Simulation summary

With PET-OMat-S (machine-learned potential), we obtain for tetragonal LaNi2Ga2 [I4/mmm] a formation energy of -0.54 eV/atom.

With MACE-MPA-0 (machine-learned potential), we obtain for tetragonal BeOsSi [I4mm] a formation energy of -0.49 eV/atom.

With r2SCAN+D3(BJ), we obtain for orthorhombic ordered In0.6Al0.4P [Imm2] a formation energy of -0.50 eV/atom.

With GGA-PBEsol, we obtain for tetragonal Mn3RuSn8 [P422] a formation energy of -0.09 eV/atom.

With MACE-MPA-0 (machine-learned potential), we obtain for monoclinic CsLiMgS2 [C2/m] a formation energy of -1.37 eV/atom.

With OFR2, we obtain for tetragonal LiCuAl2Se4 [I-42m] a formation energy of -0.89 eV/atom.

With BLYP, we obtain for LaCoCu2 [R3m] a formation energy of -0.17 eV/atom.

With optB86b-vdW, we obtain for rhombohedral caesium hexafluoroosmate(V) [R-3m] (remark: doubtful: it includes the strain energy of another functional's geometry) a formation energy of -2.22 eV/atom.

With r²SCAN, we obtain for trigonal NbV2RuN4 [P3m1] a formation energy of -0.78 eV/atom.

With TM, we obtain for cubic MgScRh4 [F-43m] a formation energy of -0.42 eV/atom.

Calculations on cubic Sr4Zr3PbO12 [Im-3m] with r²SCAN yield a formation energy of -3.12 eV/atom.

With vdW-DF-cx, we obtain for tetragonal ordered Rb0.5K0.5PbSb [P4mm] a formation energy of -0.32 eV/atom.

With HSE06, we obtain for tetragonal AgSc4Zr [P4/mmm] (remark: doubtful: it includes the strain energy of another functional's geometry) a formation energy of -0.05 eV/atom.

With GGA-PBEsol, we obtain for tetragonal VGaFe2 [P4/mmm] a formation energy of -0.29 eV/atom.

Calculations on tetragonal MgYScNi2 [I-4m2] with SevenNet-0 (machine-learned potential) yield a formation energy of -0.33 eV/atom.

With rSCAN, we obtain for rhombohedral Be2Zn3Se5 [R3m] (remark: doubtful: it includes the strain energy of another functional's geometry) a formation energy of -0.84 eV/atom.

Calculations on tetragonal VZn2Ga [P4/mmm] with HSE06 yield a formation energy of -0.17 eV/atom.

With r²SCAN, we obtain for orthorhombic Ag2B [Pnnm] a formation energy of 0.82 eV/atom.

Calculations on cubic RbLi2Bi [Fm-3m] with r2SCAN+D3(BJ) yield a formation energy of -0.50 eV/atom.

With PET-MAD-S 1.6 (machine-learned potential), we obtain for monoclinic ordered Hf0.5Zr0.5Si2C3 [Cm] a formation energy of -0.18 eV/atom.

Calculations on tetragonal TaNb2Bi3 [I41md] with r²SCAN yield a formation energy of 0.35 eV/atom.

With WC, we obtain for orthorhombic Mn3B4 [Immm] (remark: doubtful: it includes the strain energy of another functional's geometry) a formation energy of -0.40 eV/atom. In experiments on Mn3B4 (Immm), the formation enthalpy is -236.4 kJ/mol, or -0.35 eV/atom (orthorhombic, 298 K).

Calculations on monoclinic TaNO [C2/m] with BLYP (remark: doubtful: it includes the strain energy of another functional's geometry) yield a formation energy of -2.02 eV/atom.

Calculations on HgRhNiIn [F-43m] with rVV10 yield a formation energy of 0.02 eV/atom.

With optB86b-vdW, we obtain for IrRhPt10 [C2/m] (remark: doubtful: it includes the strain energy of another functional's geometry) a formation energy of 0.02 eV/atom.

Calculations on hexagonal CuYGe [P63mc] with HSE06 yield a formation energy of -0.80 eV/atom.

Calculations on CaCdSe2 [R-3m] with MS2 (remark: doubtful: it includes the strain energy of another functional's geometry) yield a formation energy of -1.28 eV/atom.

With r²SCAN, we obtain for tetragonal InAl2P2Sb [I-4m2] a formation energy of -0.43 eV/atom.

Calculations on tetragonal La2SbO2 [I4/mmm] with LDA yield a formation energy of -2.93 eV/atom.

Calculations on triclinic K2SeSO5 [P1] with r²SCAN yield a formation energy of -1.50 eV/atom.

Calculations on rhombohedral GaSiS [R-3m] with optB88-vdW yield a formation energy of -0.52 eV/atom.

With SevenNet-l3i5 (machine-learned potential), we obtain for double perovskite Ba2ScSbO6 a formation energy of -2.67 eV/atom.